Simulation summary

Q: What does HSE give for a neutral P vacancy in tetragonal GeP [I4mm] (32-atom cell)?
A: The DOS within ~0.4 eV of EF is 0.220 states/eV per atom.

Q: What does TM give for the (001) surface of NaIn2I3 [Immm] (7.2 Å film)?
A: The ionization potential is 5.13 eV.

Q: What does BEEF-vdW give for the (100) surface of Cs2IrClBr5 [I4mm] (14.7 Å film)?
A: The DOS within ~0.2 eV of EF is 0.820 states/eV per atom, the spin polarisation near the Fermi level is -86.29 % and the maximum site-projected spin moment is 0.639 μ_B.

Q: What does GGA-PBEsol give for neutral antisite Si on the Ni sublattice in ScNi2Si [P63/mmc, hexagonal] (32-atom supercell, elemental reference states)?
A: The E_form is 0.25 eV.

Q: What does HSE give for Na substituting for Ba in scheelite-type BaMoO4 [I41/a] (1 in 4) (remark: doubtful: it includes the strain energy of another functional's geometry)?
A: The substitution energy is 6.78 eV.

Task: estimate the r²SCAN+D3(BJ) result for neutral antisite Cu on the Au sublattice in Au4Cu3In [C2/m, monoclinic] (32-atom supercell, elemental reference states).
Answer: E_form 0.29 eV

Task: estimate the r²SCAN result for a neutral Zn vacancy defect in FeRhPdZn [F-43m, cubic] (32-atom supercell, elemental reference states).
Answer: E_form 1.81 eV

Q: What does rVV10 give for a (110)-oriented surface of MgYPt2 [P4/mmm, tetragonal] (t_film = 9.8 Å)?
A: The calculated bandgap is 0.00 eV.

Task: estimate the GGA-PBEsol result for Al7GeC4O4 [C2/m, monoclinic] (distant pair) (remark: doubtful).
Answer: pair interaction energy (negative = attractive) -0.824 eV

Task: estimate the OFR2 result for Ga substituting for Si in ThSi2-type YSi2 [I41/amd] (1 in 36) (remark: doubtful: it includes the strain energy of another functional's geometry).
Answer: substitution energy -0.38 eV

Q: What does r²SCAN give for a neutral Ge vacancy defect (5-fold site) in Ca2PdCu4Ge3 [P-4m2, tetragonal] (30 atoms per supercell)?
A: The average nearest-neighbor outward relaxation at the defect site is -0.437 angstrom and the largest displacement of a host atom is 2.659 angstrom.

Q: What does HISS give for La2Ru2Ir2As3P [C2, monoclinic]?
A: The calculated bandgap is 0.00 eV.

Q: What does mBEEF give for a (100)-oriented surface of Mg2Si [P4/nmm, tetragonal] (t_film = 8.3 Å) (remark: doubtful)?
A: The WF is 3.72 eV.

Task: estimate the HSE result for Pt substituting for Cu in V4AuCuC2 [P-6m2] (1 in 4).
Answer: substitution energy -2.00 eV

Task: estimate the r²SCAN result for In4AlP2Sb3 [Imm2, orthorhombic].
Answer: volume 29.9 Å³ per atom

Task: estimate the HSE result for a neutral Pt-on-Nb antisite (site 2 of 6) in Nb14RuPt [Cmmm] (32-atom cell, from the pure elements) (remark: doubtful: it includes the strain energy of another functional's geometry).
Answer: E_form -1.82 eV

Task: estimate the HSE result for SrCaCr2O8 [I-4m2].
Answer: a 7.424 angstrom and length of lattice vector c 6.385 angstrom

Q: What does r²SCAN give for a neutral As vacancy defect (site 1 of 2) in Ga2Al2PAs3 [Amm2, orthorhombic] (32 atoms per supercell)?
A: The average nearest-neighbor outward relaxation at the defect site is -0.202 angstrom and the largest displacement of a host atom is 0.599 angstrom.

Task: estimate the r²SCAN result for Ta4SnC2P [P-6m2, hexagonal].
Answer: volume 14.6 Å³ per atom

Task: estimate the rev-vdW-DF2 result for a substitutional N impurity at the S site (site 2 of 3) in TaSnS3Se [P3m1, trigonal] (substitution level 1/12).
Answer: DOS within ~0.4 eV of EF 0.404 states/eV per atom

Task: estimate the r²SCAN result for the (11-20) surface of KMnVF6 [P312] (10.9 Å film).
Answer: net magnetic moment μ 0.78 Bohr magnetons per atom

Task: estimate the PBEsol+D3 result for a (010)-oriented surface of Ag2TeS3 [Cc, monoclinic] (t_film = 5.7 Å) (remark: doubtful: it includes the strain energy of another functional's geometry).
Answer: surface energy σ 0.47 J/m²

Q: What does MACE-MPA-0 (machine-learned potential) give for a (010)-oriented surface of In2SnTeO8 [Cmmm, orthorhombic] (t_film = 7.0 Å)?
A: The surface energy σ is 0.39 J/m².

Q: What does HSE give for a neutral Co vacancy defect (site 2 of 4) in Zr3Co8Ni [Cm, monoclinic] (36 atoms per supercell)?
A: The DOS within ~0.4 eV of EF is 0.441 states/eV per atom, the spin polarisation near the Fermi level is 9.34 %, the M_tot per cell is 37.99 μ_B and the maximum site-projected spin moment is 2.073 μ_B.

Task: estimate the GGA-PBEsol result for Sr4PdAu3Zn4 [Pm, monoclinic].
Answer: volume 22.5 Å³ per atom

Q: What does HSE give for CrSn2 [Fddd] (remark: not the ground state)?
A: The maximum site-projected spin moment is 3.727 μ_B.

Task: estimate the r²SCAN result for a substitutional Cd impurity at the Ag site in Mg2AgO6I [R3, rhombohedral] (substitution level 1/4).
Answer: calculated maximum gap around the Fermi energy 1.273 eV and calculated HOMO-LUMO energy gap ΔEHL 0.000 eV

Q: What does r²SCAN give for the (110) surface of NbV4Pt5 [P4/mmm] (7.6 Å film)?
A: The mean nearest-neighbor separation is 2.625 angstrom, the distance between the top and bottom atomic planes of the slab is 6.166 angstrom and the minimum atomic pair distance r_min is 2.551 angstrom.

Task: estimate the HSE result for a substitutional C impurity at the Ge site (site 1 of 3) in Ge3Si [Pmma, orthorhombic] (substitution level 1/24).
Answer: calculated maximum gap around the Fermi energy 0.524 eV and calculated HOMO-LUMO energy gap ΔEHL 0.524 eV

Task: estimate the PBEsol+D3(BJ) result for a (001)-oriented surface of K2MgH4 [I4/mmm, tetragonal] (t_film = 13.4 Å).
Answer: surface energy σ 0.34 J/m²

Q: What does HSE give for the (110) surface of IrIn3 [Pnma] (8.3 Å film)?
A: The DOS within ~0.2 eV of EF is 0.302 states/eV per atom.

Q: What does HSE give for NiB2SiO6 [R-3, rhombohedral]?
A: The calculated maximum gap around the Fermi energy is 5.803 eV, the calculated HOMO-LUMO energy gap ΔEHL is 5.803 eV and the maximum site-projected spin moment is 1.779 μ_B.